DFT results

r²SCAN run on orthorhombic La2CoO4, O-site P (P(O)) (6-fold site), 1 out of 16 (remark: doubtful) finished: net μ_spin per cell = 9.001 μ_B